DFT results

- TiSi2 (space group Fddd), unsupported 0.87-nm-thick nanosheet with (111) faces, made, with a the shortest axis and c the longest, 14 atomic layers, both faces Si-terminated and cut 0.28 Å above the next Si layer, with 4.4 N atoms/nm² adsorbed in an ordered layer on the top face, 300 K, current along [1-10]: RPBE on rescaled r²SCAN geometries (remark: not checked against measurements; for the clean film: partly reconstructed from the ideal cut) ballistic conductance ratio G/G_clean (same crystallographic direction) 0.926
- Co (space group P63/mmc), unsupported 1.19-nm-thick nanosheet with (0001) faces, made, 6 atomic layers, with 9.6 H atoms/nm² adsorbed in an ordered layer on the top face, 300 K, current along [11-20]: PBEsol (remark: not checked against measurements; for the clean film: a lower magnetic state may have been missed) ballistic conductance ratio G/G_clean (same crystallographic direction) 0.823